Q: What does DD-RSH-CAM give for a potassium substitutional on silicon (KSi) in alpha-Si3N4 (site 6c at 0.08 0.51 0)?
A: The (0/−) level relative to the valence band maximum is 2.05 eV, the (0/−) level's depth below the conduction band minimum is 5.24 eV, the (−/2−) level relative to the valence band maximum is 4.09 eV, the (−/2−) level's depth below the conduction band minimum is 3.20 eV, the (2−/3−) level relative to the valence band maximum is 4.23 eV and the (2−/3−) level's depth below the conduction band minimum is 3.07 eV.

Task: estimate the HSE06 result for a chlorine substitutional on sulfur (ClS) in HfS3 (space group No. 63) (site 4c at 0 0.72 0.25).
Answer: (+/−) level relative to the valence band maximum 1.53 eV and (+/−) level's depth below the conduction band minimum 0.27 eV

Task: estimate the r²SCAN with HSE06 band edges result for a nitrogen substitutional on oxygen (NO) in cotunnite HfO2 (space group No. 62) (site 4c at 0.48 0.25 0.84) (remark: further charges may be stable).
Answer: (3+/2+) level relative to the valence band maximum 1.36 eV, (3+/2+) level's depth below the conduction band minimum 3.62 eV, (2+/+) level relative to the valence band maximum 1.38 eV, (2+/+) level's depth below the conduction band minimum 3.60 eV, (+/0) level relative to the valence band maximum 1.52 eV and (+/0) level's depth below the conduction band minimum 3.46 eV

Q: What does HSE06 give for an antimony substitutional on silicon (SbSi) in C40 CrSi2?
A: The (+/0) level relative to the valence band maximum is 0.84 eV and the (+/0) level's depth below the conduction band minimum is 0.53 eV.